* orthorhombic BaSrCaAs2 (Cmc2_1, orthorhombic): DFT (PBEsol) electron effective mass 0.35 electron masses
* trigonal TiSi2Se6 (P-31m, trigonal): vdW-DF2 lowest optical phonon at the zone centre (negative if imaginary) -25.29 cm⁻¹